- Si-Ge bond breaking by HF₂⁻(aq) in SiGe modeled as a SiF₃-Ge(SiH₃)₃ cluster, 3 extra explicit H2O, [etchant] = 1 M, associative pathway: ωB97M-V/C-PCM//B3LYP-D4 (remark: this method missed its lab check) relative free energy of the product complex (PC) at 25 °C, with the sum of the isolated reactants set to zero -120.7 kJ mol⁻¹
- silicon nitride wet-etch step in which H2O cleaves the Si-N bond of the model cluster Si(NH₂)₂(OH)-NHSiH₃ in aqueous solution, 1 further explicit water, in pure water, associative path: PBE0-D3(BJ)/SMD//B3LYP-D4 (remark: this method missed its lab check) relative free energy of the product complex (PC) at 25 °C, with the sum of the isolated reactants set to zero -30.5 kJ mol⁻¹
- aqueous etching of the Si–O linkage of the cluster Si(OH)₃-OB(OH)₂, modelling borosilicate glass, by HF in combination with HCl, 3 additional explicit water molecules, 1 M preassociated etchant, associative pathway: ωB97M-V/C-PCM//B3LYP-D4 (remark: this method missed its lab check) relative free energy of the product complex (PC) at 25 °C, with the sum of the isolated reactants set to zero -1.3 kJ mol⁻¹
- Si–O bond cleavage in Si(OH)₃-OPO(OH)₂ (a cluster model of phosphosilicate glass) by H₃PO₄ in aqueous solution, 3 extra explicit H2O, [etchant] = 1 M, associative pathway: ωB97M-V/SMD//B3LYP-D4 (remark: this method missed its lab check) relative free energy of the product complex (PC) at 25 °C, with the sum of the isolated reactants set to zero -11.8 kJ mol⁻¹
- Zr–O bond cleavage by H₃PO₄ in the zirconium silicate cluster model ZrF₃-OSi(OH)₃ in aqueous solution, 3 additional explicit water molecules, 1 M etchant, pathway in which the metal first binds the incoming group: r2SCAN-D4/SMD//B3LYP-D4 (remark: this method missed its lab check; includes the metal's uptake of water; the metal may hold too few waters; forms with a further bridge, which can be much lower, were left out) relative free energy of the product complex (PC) at 25 °C, with the sum of the isolated reactants set to zero -86.2 kJ mol⁻¹
- aqueous cleavage of the Si-Si bond of SiH₃-SiH₃ (a cluster model of silicon) by F⁻, 4 extra explicit H2O, [etchant] = 1 M, associative pathway: LC-ωPBE-D3(BJ)/SMD//B3LYP-D4 (remark: this method missed its lab check) relative free energy of the product complex (PC) at 25 °C, with the sum of the isolated reactants set to zero -27.0 kJ mol⁻¹
- aqueous-phase H₂PO₄⁻ attack cleaving the Ti–N linkage of the Ti(OH)₃-NHTi(OH)₃ cluster representing an oxidized titanium nitride surface, 3 additional explicit water molecules, 1 M etchant, pathway in which the metal first binds the incoming group: r2SCAN-D4/SMD//B3LYP-D4 (remark: this method missed its lab check; includes the metal's uptake of water; the metal may hold too few waters; forms with a further bridge, which can be much lower, were left out) relative free energy of the product complex (PC) at 25 °C, with the sum of the isolated reactants set to zero -119.3 kJ mol⁻¹
- Si–O bond cleavage by H2O in the aluminum silicate cluster SiF₃-OAl(OH)₂(H₂O) in aqueous solution, 3 additional explicit water molecules, pure water, associative mechanism: ωB97M-V/C-PCM//B3LYP-D4 (remark: this method missed its lab check; includes the metal's uptake of water; the metal may hold too few waters; forms with a further bridge, which can be much lower, were left out) relative free energy of the product complex (PC) at 25 °C, with the sum of the isolated reactants set to zero 9.4 kJ mol⁻¹
- aqueous H₂O₂/F⁻ oxidation of the Si-Ge bond in a SiH₂(OH)-GeH₃ cluster representing SiGe, microsolvated by 3 additional waters, 1 M etchant with its components preassociated, oxidation via a stepwise route: PBE0-D3(BJ)/SMD//B3LYP-D4 (remark: this method missed its lab check) relative free energy of the product complex (PC) at 25 °C, with the sum of the isolated reactants set to zero -428.6 kJ mol⁻¹
- aqueous-phase reaction of H₂O₂ with the hafnium silicate model cluster Hf(OSiH₃)₂(OH)–OSiH₃ that breaks the Hf–O bond but preserves the O–O bond, 3 additional explicit water molecules, 1 M etchant, pathway in which the metal first binds the incoming group: PBE0-D3(BJ)/SMD//B3LYP-D4 (remark: this method missed its lab check; includes the metal's uptake of water; the metal may hold too few waters; forms with a further bridge, which can be much lower, were left out) relative free energy of the product complex (PC) at 25 °C, with the sum of the isolated reactants set to zero -12.6 kJ mol⁻¹
- Ga-N bond breaking by HF₂⁻(aq) in GaN modeled as a GaCl₂(H₂O)-NHGa(OH)₂(H₂O) cluster, 3 additional explicit water molecules, 1 M etchant, pathway in which the metal first binds the incoming group: PBE0-D3(BJ)/SMD//B3LYP-D4 (remark: this method missed its lab check; includes the metal's uptake of water; the metal may hold too few waters; forms with a further bridge, which can be much lower, were left out) relative free energy of the product complex (PC) at 25 °C, with the sum of the isolated reactants set to zero -27.5 kJ mol⁻¹
- the aqueous cleavage of the Sn-O bond of Sn(OH)3-OIn(OH)2(H2O) (a cluster model of an oxide of In, Ga, Zn or Sn, such as IGZO or ITO) by OH⁻, 3 further explicit waters, etchant at 1 mol/L, hydrolysis: r2SCAN-D4/SMD//B3LYP-D4 (remark: this method missed its lab check; includes the metal's uptake of water; the metal may hold too few waters; forms with a further bridge, which can be much lower, were left out) relative free energy of the product complex (PC) at 25 °C, with the sum of the isolated reactants set to zero -110.4 kJ mol⁻¹